{"formula": "reaction Ni(CH2CHCH2)(Cp)* → Ni(CH2CHCH)(Cp)* + H* on Al/Ni-terminated NiAl(110)", "xc": "optB88-vdW//rev-vdW-DF2", "remark": "this method puts whole depositions too far uphill", "ΔrE for separately adsorbed species [eV]": -0.70}
{"formula": "O2* dissociation to 2 O* on Rh(111)", "xc": "optB88-vdW//rev-vdW-DF2", "remark": "not checked against measurements", "ΔrE for separately adsorbed species [eV]": -2.72}
{"formula": "reaction Mo(CH3NCH2)(N(CH3)2)3* → Mo(N(CH3)2)3* + CH3NCH2* on Mo(321)", "xc": "RPBE//rev-vdW-DF2", "remark": "this method puts whole depositions too far uphill", "ΔrE for separately adsorbed species [eV]": -1.38}
{"formula": "amorphous Si2N2O functionalized with NH2 at 1.7/nm², OH at 3.4/nm² and NH at 3.4/nm²", "case": "reaction N-H* + PH2(tBu) → N-PH2* + isobutane (PH2(tBu) = (tert-butyl)phosphine), 1.18 nm² cell", "xc": "r2SCAN+rVV10", "remark": "not checked against measurements; its edge-sharing tetrahedra may be unusually reactive; one patch of a glass that a learned potential made; the slab has a lower form", "ΔEr for forming the adsorbed products from the non-interacting reactants [eV]": -0.40, "reaction energy from the separated reactants to the separated products [eV]": -0.14, "overall reaction energy, separated reactants to separated products (annealed surface) [eV]": -0.27, "reaction energy for desorption of the gaseous product [eV]": 0.27}
{"formula": "reaction Ru(cymene)(chd)* → Ru(cyclo[C(C(CH3)2)CHCHC(CH3)CHCH])(chd)* + H* on Ru(0001)", "case": "chd: 1,3-cyclohexadiene, cymene: p-cymene", "xc": "r2SCAN+rVV10//rev-vdW-DF2", "remark": "this method puts whole depositions too far uphill; a bond is so stretched that an adsorbate may be little more than its pieces", "ΔrE for separately adsorbed species [eV]": -2.47}
{"formula": "*SiCl2N(C(CH3)(NCH3))(CH3) dissociation to *SiClN(C(CH3)(NCH3))(CH3) + *Cl on the Si termination of RhSi(011) (MnP-type cell with b < a < c)", "xc": "optB88-vdW//rev-vdW-DF2", "remark": "not checked against measurements", "ΔrE for separately adsorbed species [eV]": -0.53}
{"formula": "reaction Mo(N(CH3)2)4(NH)* → Mo(N(CH3)2)3(NH)* + N(CH3)2* on Mo/N-terminated β-Mo2N(001)", "xc": "optB88-vdW//rev-vdW-DF2", "remark": "this method puts whole depositions too far uphill", "ΔrE for separately adsorbed species [eV]": -1.00}
{"formula": "hydroxylated monoclinic ZrO2(-111), with 4.5 bridging OH per nm²", "case": "reaction O-H* + Ru(EtCp)2 → O-Ru(EtCp)* + EtCpH (Ru(EtCp)2 = bis(ethylcyclopentadienyl)ruthenium) at a full inhibitor layer of butanethiol (bound by BuSH + OH* → C4H9S* + H2O; 3.0 per nm²), 1.33 nm² cell", "xc": "HSE06-D3(BJ)//r2SCAN+rVV10", "remark": "not checked against measurements; other bonds change too", "ΔEr for forming the adsorbed products from the non-interacting reactants [eV]": 0.46, "reaction energy from the separated reactants to the separated products [eV]": 1.15}
{"formula": "CHNH* dissociation to CH* and NH* on the mixed Ni/Si termination of NiSi(010) (b < a < c setting)", "xc": "optB88-vdW//rev-vdW-DF2", "remark": "not checked against measurements", "ΔrE for separately adsorbed species [eV]": -0.67}
{"formula": "GaN(0001), with OH on three in four of the top Ga atoms and H2O on the rest", "case": "reaction O-H* + MoO2Cl2 → O-MoO2Cl* + HCl (first ligand exchange), 1.05 nm² cell", "xc": "r2SCAN+rVV10", "remark": "not checked against measurements; the polar slab has an unscreened field", "ΔE_rxn from the separated reactants to the separated products, at the most favourable site found [eV]": -0.89}
{"formula": "otherwise H-covered silicon(001)-2×1, strained by −1.5% in-plane", "case": "reaction Cl* + H* → HCl(g) (recombinative desorption) at the two atoms of one dimer (Si-Cl and Si-H), 2.29 nm² cell", "xc": "ωB97M-V//r2SCAN+rVV10", "remark": "not checked against measurements", "reaction energy including product desorption [eV]": 3.17, "energy of reaction to the adsorbed products (desorption not included) [eV]": 2.83, "energy cost of desorbing the gaseous product from the surface [eV]": 0.34}
{"formula": "NH2/NH-terminated amorphous Si3N4 (4.3 NH2/nm², 4.3 NH/nm²)", "case": "reaction [C5H7O2]* + RuO4 → [C5H7O2]O2RuO2* at a full inhibitor layer of acetylacetone (enol) (bound by Hacac + NH2* → C5H7O2* + NH3; 3.4 per nm²), less one molecule per cell,, 1.16 nm² cell", "xc": "rev-vdW-DF2//r2SCAN+rVV10", "remark": "not checked against measurements; its edge-sharing tetrahedra may be unusually reactive; one patch of a glass that a learned potential made; the slab has a lower form", "ΔEr for forming the adsorbed products from the non-interacting reactants [eV]": -1.42}
{"formula": "the reaction TaBr2* + H* → TaBr* + HBr* on N-terminated ε-TaN(10-11)", "xc": "RPBE//rev-vdW-DF2", "remark": "this method puts whole depositions too far uphill", "ΔrE for separately adsorbed species [eV]": 2.26}
{"formula": "amorphous HfO2 film surface with an areal OH density of 6.7/nm²", "case": "reaction CH3O3S* + H2O → MeSO3H + OH* at a full inhibitor layer of methanesulfonic acid (bound by MeSO3H + OH* → CH3SO3* + H2O; 4.2 per nm²), 1.19 nm² cell", "xc": "optB88-vdW//r2SCAN+rVV10", "remark": "r2SCAN+rVV10 missed its lab check on layers' densities and losses; one patch of a glass that a learned potential made", "reaction energy from the separated reactants to the separated products [eV]": 0.83}
{"formula": "surface reaction SiH2Br(a) → SiH2(a) + Br(a) on the Si termination of hexagonal MoSi2(10-11)", "xc": "optB88-vdW//rev-vdW-DF2", "remark": "not checked against measurements; the surface itself rearranges", "ΔrE for separately adsorbed species [eV]": -0.61}
{"formula": "HCN(a) → CH(a) + N(a) on CoSi2(110)-Co/Si", "xc": "r2SCAN+rVV10//rev-vdW-DF2", "remark": "not checked against measurements", "ΔrE for separately adsorbed species [eV]": -0.38}
{"formula": "reaction iPr-amd* → CH3CH(CH3)NC(CH3)NC(CH3)CH3* + H* on Ni-terminated δ-Ni2Si(100) (axes b < a < c)", "case": "iPr-amd: N,N'-diisopropylacetamidinate", "xc": "optB88-vdW//rev-vdW-DF2", "remark": "not checked against measurements", "ΔrE for separately adsorbed species [eV]": 0.34}
{"formula": "bare W(110) surface", "case": "reaction HfCp(NMe2)3 → Hf(C5H5)(NMe2)2* + NMe2* (HfCp(NMe2)3 = (cyclopentadienyl)tris(dimethylamido)hafnium), 1.13 nm² cell", "xc": "r2SCAN+rVV10", "remark": "not checked against measurements", "reaction energy with the products still adsorbed and the surface annealed, referenced to the separated reactants [eV]": -4.24}
{"formula": "IrF* → Ir* + F* step on the mixed Al–Ir-terminated IrAl(110) slab", "xc": "optB88-vdW//rev-vdW-DF2", "remark": "this method puts whole depositions too far uphill", "ΔrE for separately adsorbed species [eV]": 0.06}
{"formula": "C2H2(a) → CHC(a) + H(a) on HfN(100)-Hf/N", "xc": "RPBE//rev-vdW-DF2", "remark": "not checked against measurements; the program warned about an electronic state", "ΔrE for separately adsorbed species [eV]": 0.09}
{"formula": "bare TiN(100) slab", "case": "reaction CHO2* → CHO* + O* at a full inhibitor layer of HCOOH (bound by HCOOH → CHO2* + ½ H2; 5.6 per nm²), 1.78 nm² cell", "xc": "r2SCAN+rVV10", "remark": "this method missed its lab check on layers' densities and losses; the products may lie far above their lowest places", "energy of reaction to the adsorbed products [eV]": 2.28}
{"formula": "amorphous H12Si108 (a-Si:H, 10 at.% H)", "case": "reaction Si-Si + H2O → Si-OH + H-Si of one molecule with one Si-Si bond, lowest found in a search over such bonds", "xc": "PBE0-D3(BJ) on r2SCAN+rVV10 geometries", "remark": "the same calculation in r2SCAN+rVV10 missed its lab check on reaction energies; a learned potential made the glass; some cells of the glass have a lower form; includes a settling of the glass itself", "reaction energy relative to the gas-phase molecule and the pristine glass (negative = exothermic) [eV]": -1.89}
{"formula": "the reaction ScCl3* + AlCl2* → AlCl3* + ScCl2* on Al/Sc-terminated Al3Sc(111)", "xc": "RPBE//rev-vdW-DF2", "remark": "this method puts whole depositions too far uphill", "ΔrE for separately adsorbed species [eV]": 0.91}
{"formula": "amorphous SiO_x network with stoichiometry x = 1.75 (represented by Si40O70)", "case": "reaction Si-O + NH3 → Si-NH2 + H-O of one molecule with one Si-O bond, lowest found in a search over such bonds", "xc": "rev-vdW-DF2 on r2SCAN+rVV10 geometries", "remark": "the same calculation in r2SCAN+rVV10 missed its lab check on reaction energies; the glass is a bond-switching model", "reaction energy relative to the gas-phase molecule and the pristine glass (negative = exothermic) [eV]": -0.08}
{"formula": "elementary step SiH2N(CH3)2* → SiHN(CH3)2* + H* on the Si-terminated (210) surface of TiSi (cell with b < c < a)", "xc": "optB88-vdW//rev-vdW-DF2", "remark": "not checked against measurements", "ΔrE for separately adsorbed species [eV]": 0.11}
{"formula": "the reaction Cu(hfac)* + O* → Cu(CF3C(O)CC(CF3)O)* + OH* on Cu(111)", "case": "hfac: hexafluoroacetylacetonate", "xc": "optB88-vdW//rev-vdW-DF2", "remark": "this method puts whole depositions too far uphill", "ΔrE for separately adsorbed species [eV]": 0.31}
{"formula": "Ir–C2H4 bond cleavage in adsorbed Ir(C2H4), giving Ir* + C2H4*, on Ir(111)", "xc": "rev-vdW-DF2", "remark": "this method puts whole depositions too far uphill", "ΔrE for separately adsorbed species [eV]": 0.68}
{"formula": "amorphous InGaZnO4 with 6.9 OH per nm²", "case": "reaction [C6H6N]* + HfCl4 → Cl* + [C6H6N]HfCl3 at a full inhibitor layer of aniline (bound by aniline + OH* → C6H6N* + H2O; 4.3 per nm²), less one molecule per cell,, 1.16 nm² cell", "xc": "optB88-vdW//r2SCAN+rVV10", "remark": "not checked against measurements; one patch of a glass that a learned potential made; the slab has a lower form", "ΔEr for forming the adsorbed products from the non-interacting reactants [eV]": -0.59}
{"formula": "Si3H8* → SiH3SiHSiH3* + H* on the Si-terminated NiSi2(111) surface", "xc": "optB88-vdW//rev-vdW-DF2", "remark": "not checked against measurements", "ΔrE for separately adsorbed species [eV]": -0.74}
{"formula": "dissociation of adsorbed AlBr2I into adsorbed AlBr2 and an adsorbed I atom on Al-terminated γ-TiAl(110)", "xc": "r2SCAN+rVV10//rev-vdW-DF2", "remark": "this method puts whole depositions too far uphill; the slab's lower magnetic state isn't used", "ΔrE for separately adsorbed species [eV]": -0.01}
{"formula": "TiO2 glass", "case": "reaction Ti-O + HF → Ti-F + H-O of one molecule with one Ti-O bond, lowest found in a search over such bonds", "xc": "r2SCAN on r2SCAN+rVV10 geometries", "remark": "the same calculation in r2SCAN+rVV10 missed its lab check on reaction energies; a learned potential made the glass; the search is unsure in glasses with a metal; the attacked bond doesn't fully break", "reaction energy relative to the gas-phase molecule and the pristine glass (negative = exothermic) [eV]": -1.15}
{"formula": "normal-density SiO2 continuous random network generated by bond switching", "case": "reaction Si-O + NH3 → Si-NH2 + H-O of one molecule with one Si-O bond, at one 1.63 Å bond picked for a low transition state, with the attacked Si bonded to 4 O, and the leaving O to 2 Si at an angle of 131° to the bond", "xc": "PBE0-D3(BJ) on r2SCAN+rVV10 geometries", "remark": "the same calculation in r2SCAN+rVV10 missed its lab check on reaction energies; the glass is a bond-switching model", "reaction energy relative to the gas-phase molecule and the pristine glass (negative = exothermic) [eV]": -0.08}